Simulation summary

Co4 Mn2 Nb1 Sb4 (P4/mmm, #123) (double counting: fixed, kelvin: 600) was studied in r2SCAN+DMFT at 600 K with a fixed double counting, paramagnetic, where its DMFT gap in the paramagnetic phase equals 0.0 eV, its max. long-lived local moment mz (DMFT, PM phase) equals 3.88 Bohr magnetons and its maximum instantaneous local moment along a single axis (DMFT) equals 3.98 Bohr magnetons.

Within r2SCAN+DMFT at 600 K with a fixed double counting, paramagnetic, Co2HfGe (Fm-3m) (double counting: fixed, kelvin: 600) is found to have a DMFT gap in the paramagnetic phase of 0.0 eV.

B2 Fe5 Ge1 (I4/mcm, #140) (double counting: fixed, kelvin: 600) was studied in PBEsol+DMFT at 600 K with a fixed double counting, paramagnetic, where its DMFT gap in the paramagnetic phase equals 0.0 eV, its DMFT quasiparticle mass enhancement m*/mb equals 2.90, its γ per formula unit (DMFT) equals 117.6 mJ/(mol K²), its max. long-lived local moment mz (DMFT, PM phase) equals 1.40 Bohr magnetons and its maximum instantaneous local moment along a single axis (DMFT) equals 2.12 Bohr magnetons.

Fe3 Zn1 (P4_2/mcm, #132) (double counting: fixed, kelvin: 600) was studied in r2SCAN+DMFT at 600 K with a fixed double counting, paramagnetic, where its DMFT gap in the paramagnetic phase equals 0.0 eV.

Co2 Ga1 V1 (Fm-3m, #225) (double counting: fixed, kelvin: 600) was studied in r2SCAN+DMFT at 600 K with a fixed double counting, paramagnetic, where its DMFT gap in the paramagnetic phase equals 0.0 eV.

Co3 Pd4 Rh2 (Cm, #8) (double counting: fixed, kelvin: 600) was studied in r2SCAN+DMFT at 600 K with a fixed double counting, paramagnetic, where its DMFT gap in the paramagnetic phase equals 0.0 eV.